Calculated properties

monoclinic Ge$_{3}$Si (space group #12), (100) in-plane biaxial strain of +1.6%, no out-of-plane cell relaxation
functional: Tersoff (force field)
lowest optical phonon at the zone centre (negative if imaginary): 161.5 cm⁻¹

tetragonal ZrCuAl$_{2}$ (space group #129)
functional: PET-OMat-S (machine-learned potential)
lowest optical phonon at the zone centre (negative if imaginary): 120.0 cm⁻¹